* clean Si(001)-2×1, reaction C2H2(g) → C2H2* (addition to dangling bonds; one C atom bonds to each site) at neighbouring atoms of two dimers in one row (bare Ge and bare Ge), 2.36 nm² cell: HSE06-D3(BJ)//r2SCAN+rVV10 (remark: r2SCAN+rVV10 missed its lab check on barriers; a state with two lone dangling bonds may have a lower, spin-polarized form) ΔE‡ (from the adsorbed state) 0.35 eV, ΔE‡ measured from the infinitely separated reactants -0.28 eV, reverse activation barrier Ea(rev) 1.73 eV
* alpha-quartz SiO2 (space group P3221), Cd on Si's site: HSE06 (remark: this charge state isn't settled) closest cadmium–oxygen distance, charge state +3 2.10 angstrom, Δr(Cd) from the lattice site, q = +3 2.23 angstrom, closest cadmium–oxygen distance, charge state +2 2.02 angstrom, Δr(Cd) from the lattice site, q = +2 2.10 angstrom, closest cadmium–oxygen distance, charge state +1 1.96 angstrom, Δr(Cd) from the lattice site, q = +1 1.09 angstrom
* Ta2N (space group No. 162), Mo-for-Ta substitution (Mo_Ta): optB86b-vdW on r2SCAN geometries (remark: not checked against measurements) dissolution energy of Mo with elemental bulk Mo and Ta as reference states 0.97 eV
* CCHC* on Si-terminated HfSi(210) (cell axes b < c < a): rev-vdW-DF2 (remark: this method missed its lab check) energy of formation from CH4(g) and H2(g) 4.08 eV
* amorphous In-Ga-Zn oxide (In:Ga:Zn = 5:1:6), In atom (bonded to 5 O; 3.15 Å from the defect) at interstitial H (charge -1; as a hydroxyl; nearest metals Zn at 2.4 Å, Zn at 2.5 Å, In at 2.6 Å, In at 2.6 Å and In at 3.1 Å): HSE06 on r2SCAN geometries (remark: such values missed their lab check, which had only other elements; a learned potential made the glass; it may ionize in a larger cell; metals trap two of the electrons, and in HSE06 such forms are almost never as stable as charge +1; includes a lasting rearrangement of the glass; the sign means little, as η is near 1) quadrupole coupling constant C_Q of ¹¹⁵In -138 MHz
* clean (0001) surface of ruthenium, Si atom (bonded to 3 H and N) of intact adsorbed SiH3(NiPr2), areal coverage of 0.99 per square nanometer: r2SCAN ΔSCF on r2SCAN+rVV10 geometries (remark: its lab check passed, but had no case like this; at best metastable, as a reacted form is lower; the hole is probably overscreened in this small cell; a charge-transfer final state, so the main line may lie higher) Si 2p3/2 core-level binding energy relative to EF (calibrated against one experimental peak) 101.04 eV
* Pt (space group No. 225), interstitial B (B_i), energetically preferred site, B with 6 neighboring Pt: r2SCAN (remark: run without spin, though r2SCAN would give the crystal moments; rough, from a coarse k-mesh) relaxation volume ΔV_rel 10.0 Å³
* S at the Σ13 (431)[-111] symmetric tilt grain boundary in bcc Mo, interstitial, 0.99 solute atoms per nm²: LAK + Landauer transport (remark: the same calculation in r2SCAN missed its lab check on pure metals' clean boundaries; may not be converged) impurity-induced excess boundary resistance (resistance × area) 0.048 fΩ m², RA product 0.911 fΩ m², 1 − T̄ (T̄ = mean electron transmission probability) 50.9 %, area-normalized Landauer conductance 0.5592 ×10¹⁵ S/m²
* the reaction CH2OH* → HCHO* + H* on Si/Ti-terminated C54-TiSi2(131) (axes a < b < c): rev-vdW-DF2 (remark: not checked against measurements) ΔE of reaction with adsorbates at infinite separation -0.66 eV
* intermediate of the gas-phase ligand exchange NiCp2 + AlCl3 → NiCpCl + AlCpCl2, multiplicity = 3, bonds present: both old and new: ωB97X-D3(BJ) ΔS(298 K, 1 bar) relative to separated reactants -153.6 J/(mol K), sum of Hirshfeld atomic charges Σq over the fragment from reactant 1 0.24 e, net spin population on the first reactant fragment 1.94
* CoSi2(111) (bare, Si-Co-Si termination), Al atom (bonded to 3 C, and to Si and Co of the surface) of intact adsorbed AlEt3, areal coverage of 0.91 per square nanometer: RPBE ΔSCF on r2SCAN+rVV10 geometries (remark: not checked against measurements; at best metastable, as a reacted form is lower) core-level Al 2p3/2 binding-energy shift (relative to Al bonded to 3 C in gaseous AlEt3, after adding the adsorbate-free surface's work function) -1.24 eV
* Ga2O3 in the amorphous state, O atom (bonded to 3 Ga; 3.93 Å from the defect) at an O vacancy (charge 0; the missing O was bonded to 3 Ga; nearest metals Ga at 1.4 Å, Ga at 1.6 Å, Ga at 2.1 Å, Ga at 3.0 Å and Ga at 3.4 Å): LAK on r2SCAN geometries (remark: such values missed their lab check; a learned potential made the glass) electric quadrupole coupling constant C_Q of the O-17 nucleus 3.84 MHz
* one N atom replacing one O atom in amorphous In-Zn oxide (In:Zn atomic ratio 1:1), at an O site with original bond lengths of 1.97, 1.98 and 2.02 Å (Zn–O) and 2.21 Å (In–O): HSE06 (relaxed in HSE06) (remark: a learned potential made the glass; not checked against measurements, and a related check on crystals missed; the RPA puts such levels lower in energy; one site in one model) (+1/−1) defect level below the bottom of the conduction band 0.59 eV
* a-TiO2 (4.1 OH/nm²), MoO2Cl2 adsorbed on a full inhibitor layer of acetic acid (bound by AcOH + OH* → C2H3O2* + H2O; 4.1 per nm²), less one molecule per cell,, 1.46 nm² supercell, gas pressure 10 Pa: transition-state theory on optB88-vdW//r2SCAN+rVV10 (remark: not checked against measurements; one patch of a glass that a learned potential made; with estimated vibrations) log10 of the equilibrium site occupancy (fraction of sites) by the intact molecule at 400 °C, neglecting reactions -6.5
* wurtzite Al0.75Sc0.25N containing 8.33 at.% gallium relative to total cations, (0001) epitaxial film, 0% biaxial strain, alloy modeled by one Al32Sc12Ga4N48 SQS: r2SCAN+rVV10 (remark: this method missed its lab check) ε∞,⊥ 4.88, optical dielectric constant along the c-axis 5.09
* amorphous Si3N4 film surface with NH2 and NH site densities of 4.3 and 4.3 nm⁻², respectively, reaction [CHO2]* + HfCl4 → Cl* + [CHO2]HfCl3 at a full inhibitor layer of HCOOH (bound by HCOOH + NH2* → CHO2* + NH3; 4.3 per nm²), less one molecule per cell,, A = 1.16 nm² per cell: r2SCAN+rVV10 (remark: an unconfirmed saddle; one patch of a glass that a learned potential made; the slab has a lower form) reacting Hf···O separation at the transition state 2.25 angstrom, reacting Cl···Si separation at the transition state 2.39 angstrom, reacting Hf···Cl separation at the transition state 2.55 angstrom, reacting O···Si separation at the transition state 2.75 angstrom